DFT results

crystal; space group; theory; result; measured
rock salt rubidium hydride; Fm-3m; r2SCAN+rVV10; "convex hull distance ΔE_hull 0.0 meV atom⁻¹; atomization energy per atom 1.86 eV per atom; ρ 2.73 g/cm³"; cohesive energy = 82.8 kcal/mol, or 1.8 eV per atom (298 K), density = 2.6 g/cm³ (rock salt, direct determination)
cubic Ta4Fe7Ge6; Im-3m; r²SCAN; "electric field gradient Vzz at Ta 37.8 ×10²¹ V/m²; η of the EFG at Ta 0.02; absolute value of the nuclear quadrupole coupling constant of tantalum 2897 MHz; maximum tantalum nuclear quadrupole resonance (NQR) frequency 621 MHz; electric field gradient Vzz at Ge 3.28 ×10²¹ V/m²; η of the EFG at Ge 0.17"; -
rhombohedral K3Ba3IrO8; R-3m; r²SCAN; "electric field gradient Vzz at K 4.10 ×10²¹ V/m²; η of the EFG at K 0.17; absolute value of the nuclear quadrupole coupling constant of potassium 5.98 MHz; maximum potassium nuclear quadrupole resonance (NQR) frequency 3.00 MHz; electric field gradient Vzz at Ba 27.7 ×10²¹ V/m²; η of the EFG at Ba 0.49"; -
LiFeV(PO4)2F2; P1; r2SCAN+U; electron effective mass m* 4.00 m_0; -
monoclinic Li2MnVSe4; P2/m; r²SCAN; "magnetic moment on the manganese atom 3.98 μB; magnetic moment on the vanadium atom 1.87 μB"; -
cubic Lu6Mn23; Fm-3m; r2SCAN + SOC; orbital moment of Lu for a-axis magnetisation -0.006 μB; -
rhombohedral NaSr3NbO6; R-3c; r²SCAN; "ratio of bulk modulus to shear modulus 1.77; longitudinal wave velocity 6.00 km s⁻¹; shear sound velocity 3.40 km s⁻¹; average elastic wave velocity vm 3.78 km s⁻¹; Debye temperature (ΘD) 461 K; minimum lattice thermal conductivity 1.2 W/m·K"; -
LaRuGa4; Cmcm; r²SCAN; "real part of the dielectric function at 633 nm -1.7; imaginary part of the relative permittivity at 633 nm 23"; -
rhombohedral Ag3Sc3HfSe8; R-3m; r2SCAN shifted to the HSE06 gap; "theoretical onset energy in excess of the band gap Eg 0.65 eV; direct absorption onset at α = 10 μm⁻¹ 2.62 eV; linear absorption coefficient (direct transitions, 589 nm) 0.26 per μm; photovoltaic efficiency limit of a 0.5 μm film from direct optical transitions 13.1 %"; -
monoclinic CaFe3Si4O12; C2; HSE06; theoretical smallest direct gap 3.16 eV; -
tetragonal SrRuIrB2; I-4m2; r²SCAN; "ratio of absorption cross-section to particle volume for a small sphere suspended in water at wavelengths of 400 to 700 nm 13 μm²/μm³; ratio of absorption cross-section to particle volume for a small sphere suspended in water at wavelengths of 700 to 1350 nm 7.3 μm²/μm³"; -
tetragonal VNiRhGa; I-4m2; r²SCAN; "V 3d PDOS per atom integrated over occupied states 3.8; V 3d-band center vs. EF (occupied states) -2.37 eV; Ni 3d PDOS per atom integrated over occupied states 8.8; Ni 3d-band center vs. EF (occupied states) -2.37 eV; Rh 4d PDOS per atom integrated over occupied states 8.3; Rh 4d-band center vs. EF (occupied states) -3.49 eV"; -